First-principles data

rev-vdW-DF2 predicts that Ir(CH₂CHCH₂)(CO)₃* + O* → Ir(CH₂CHCH)(CO)₃* + OH* on Ir(100) has a carbon-hydrogen distance in the activated complex (bond being broken) of 1.37 Å, a r(H···O) of the newly forming bond in the transition structure of 1.26 Å, a magnitude of the TS imaginary frequency with the slab atoms held fixed of 1458 cm^-1, a net QTAIM charge on the adsorbate in the transition state of -0.86 e and a zero-point energy contribution to the forward activation barrier of -0.16 eV.
rev-vdW-DF2 gives the reaction Mo(acac)3* → Mo(CH₃C(O)CC(CH₃)O)(acac)2* + H* on Mo(110) precovered with 4.6 CH₃ per nm² (1.75 nm² cell, acac: acetylacetonate) a carbon-hydrogen distance in the activated complex (bond being broken) of 1.45 Å, a magnitude of the TS imaginary frequency with the slab atoms held fixed of 890 cm^-1, a net QTAIM charge on the adsorbate in the transition state of -2.78 e and a zero-point energy contribution to the forward activation barrier of -0.13 eV.
rev-vdW-DF2 predicts that the reaction Ru(PhEt)(chd)* → Ru(cyclo[CH2CHCHCHCHCH])(PhEt)* + H* on Ru(10-15) precovered with 11.8 H per nm² (1.69 nm² cell, PhEt: ethylbenzene, chd: 1,3-cyclohexadiene) (remark: the barrier may be too low, as DFT didn't follow the whole path) has a carbon-hydrogen distance in the activated complex (bond being broken) of 1.49 Å, a magnitude of the TS imaginary frequency with the slab atoms held fixed of 785 cm^-1, a net QTAIM charge on the adsorbate in the transition state of -0.31 e and a zero-point energy contribution to the forward activation barrier of -0.10 eV.